Simulation summary

1. ScZr4N5 (scandium zirconium nitride) [I4/m, No. 87]: r2SCAN meta-GGA ΔE_f -2.0 eV per atom
2. MoRhPt intermetallic [I4mm, No. 107], (110) surface plane, 5.8 Å film: r2SCAN meta-GGA mean distance to the closest neighbouring atom 2.623 angstrom, film thickness (nucleus to nucleus) 3.837 angstrom, minimum atomic pair distance r_min 2.555 angstrom